| formula | space group | system | method | remark | result | measured |
|---|---|---|---|---|---|---|
| Au2 Mo1 O6 Ru1 | P3, trigonal | - | DFT (r2SCAN) | - | density ρ 8.25 g/cc; formation energy ΔE_cp relative to the most competing phases 67 meV atom⁻¹; energy of cohesion 4.72 eV atom⁻¹; density of states at the Fermi energy 0.22 per eV per atom | - |
| C2 O10 Sb2 Sn2 | C2/m, monoclinic | - | r2SCAN+U+rVV10 | - | formation enthalpy -1.47 eV atom⁻¹ | - |
| B1 F3 | P21/c, monoclinic | - | DFT (r2SCAN) | - | density ρ 2.06 g/cc; formation energy ΔE_cp relative to the most competing phases -1089 meV atom⁻¹; energy of cohesion 5.17 eV atom⁻¹ | B1 F3 (phase not stated): density = 1.87 g/cm³ (143 K, solid, relative density) |
| CoNiPd6Si4 | P-62m | double counting: fixed, bands: pbesol, kelvin: 600 | PBEsol+DMFT at 600 K with a fixed double counting, paramagnetic | - | paramagnetic DMFT band gap 0.0 eV; ratio of the DMFT effective mass to the band mass 1.30; Sommerfeld coefficient γ per formula unit from DMFT 15.0 mJ/(mol K²); largest long-lived local moment of the paramagnet along a single axis from dynamical mean-field theory 0.37 μB; maximum instantaneous local moment along a single axis (DMFT) 1.41 μB | - |
| AgAu2NpSe6 | C2/m | - | r2SCAN+rVV10 | - | formation enthalpy -0.51 eV atom⁻¹ | - |
| C7HN | Pnma, orthorhombic | - | DFT (r2SCAN) | - | total magnetic moment per atom 0.00 μB per atom | - |
| O5 V2 | C2/m, monoclinic | - | r2SCAN+rVV10 | - | bulk modulus 78 GPa | O5 V2 (Pmmn): bulk modulus = 50 GPa |
| Fe7 Hf2 Nb2 Rh1 | R3m, rhombohedral | double counting: fixed, bands: r2scan, kelvin: 600 | r2SCAN+DMFT at 600 K with a fixed double counting | - | magnetic-ion PDOS normalized to the total DOS at the poorer DMFT gap edge (0 when the gap is absent or determined by a wide band) 0.00 % | - |
| Al2 Co5 Te3 | P63/mmc, hexagonal | - | r2SCAN+rVV10 | the magnetic order is undecided | maximum local moment m_max 1.86 μB; magnetization 0.45 T; magnitude of the spin polarization at the Fermi level 27 %; magnetic energy difference ΔE = E_other − E_FM (lowest-energy other order) 0.0 meV per magnetic atom | - |
| Ge1 Ni2 O5 Zn1 | R-3m, rhombohedral | - | r2SCAN+U | - | total magnetic moment per atom 0.11 μB per atom | - |
| CuZnNiO3 | P-1 | - | r2SCAN+U | - | formation enthalpy -1.21 eV atom⁻¹ | - |
| rocksalt MgSe | Fm-3m, cubic | - | r2SCAN+rVV10 | - | formation enthalpy -1.47 eV atom⁻¹ | formation enthalpy = -272 kJ/mol (NaCl type (B1), 298 K) |
| Au3 Os5 Ta24 | Im-3, cubic | - | DFT (r2SCAN) | - | average volume per atom 17.2 A^3/atom | - |
| Ge1 In2 Mg1 N4 | I-42m, tetragonal | - | DFT (r2SCAN) | - | average volume per atom 13.6 A^3/atom | - |
| Si2OF6 | R-3 | - | DFT (r2SCAN) | - | average volume per atom 14.0 A^3/atom | - |
| Ni5 O19 Sr10 | Immm, orthorhombic | - | DFT (r2SCAN) | - | average volume per atom 13.0 A^3/atom | - |
| O5 Sb1 Th1 Y3 | Imm2, orthorhombic | - | DFT (r2SCAN) | - | total magnetic moment per atom 0.00 μB per atom | - |
| Ba5 C2 Cu1 O2 | Immm, orthorhombic | - | DFT (r2SCAN) | the magnetic order is undecided | total magnetic moment per atom 0.05 μB per atom | - |
| RuWO5 | P21/c | - | r2SCAN+rVV10 | - | density ρ 7.92 g/cc; energy of cohesion 5.94 eV atom⁻¹ | - |
| Fe4 V1 Zr1 | F-43m, cubic | - | DFT (r2SCAN) | - | shear modulus of elasticity 69 GPa; E 179 GPa | - |
| Al4 Ge5 Pt1 | Cmcm, orthorhombic | - | DFT (r2SCAN) | - | density ρ 5.46 g/cc; formation energy ΔE_cp relative to the most competing phases 12 meV atom⁻¹; energy of cohesion 4.24 eV atom⁻¹; density of states at the Fermi energy 0.15 per eV per atom | - |
| Bi5 Mo1 Zr10 | I422, tetragonal | - | DFT (r2SCAN) | - | bulk modulus 108 GPa | - |
| Mg1 Se3 Zr1 | P21/m, monoclinic | - | r2SCAN+rVV10 | - | average volume per atom 23.9 A^3/atom | - |
| Nb2 O3(21-34) surface | R-3, rhombohedral | - | DFT (r2SCAN) | - | surface energy per unit area 1.33 J/m^2 | - |
| Mg3 P3 Y1 | P-31m, trigonal | - | r2SCAN+rVV10 | - | total magnetic moment per atom 0.00 μB per atom | - |
| B1 Na1 O2 | I-42d, tetragonal | - | r2SCANh | - | calculated direct gap E_g^dir 8.26 eV; density ρ 3.26 g/cc; formation energy ΔE_cp relative to the most competing phases 70 meV atom⁻¹ | B1 Na1 O2 (R-3c): density = 2464 kg/m³ (298 K) |
| ZrAsP | P4/nmm | - | the learned potential PET-MAD, at its own relaxed structure and not DFT's | - | V_0 (MLIP-relaxed structure) 17.81 A^3/atom; MLFF-predicted E_form after MLFF relaxation -1.013 eV atom⁻¹; energy relative to competing phases from a machine-learning potential at its own optimized geometries 31 meV atom⁻¹ | - |
| KCu2Ni2S3 | Pmm2 | double counting: fixed, bands: r2scan, kelvin: 600 | r2SCAN+DMFT at 600 K with a fixed double counting, paramagnetic | - | paramagnetic DMFT band gap 0.0 eV; largest long-lived local moment of the paramagnet along a single axis from dynamical mean-field theory 0.42 μB; maximum instantaneous local moment along a single axis (DMFT) 1.03 μB | - |
| Ag2 C2 F12 Fe1 O4 Sb1(1 1 2) surface | Cm, monoclinic | - | r2SCAN+rVV10 | may be polar | surface energy per unit area 0.34 J/m^2 | - |
| Fe3 O5 | C2/c, monoclinic | - | r2SCAN+U | - | formation enthalpy -1.51 eV atom⁻¹ | - |
| Hg2 Li4 O3 | C2/m, monoclinic | - | DFT (r2SCAN) | - | density ρ 6.63 g/cc; formation energy ΔE_cp relative to the most competing phases 33 meV atom⁻¹; energy of cohesion 3.20 eV atom⁻¹ | - |
| Cs2 Ge3 Pt1 | P-62m, hexagonal | - | DFT (r2SCAN) | - | total magnetic moment per atom 0.00 μB per atom | - |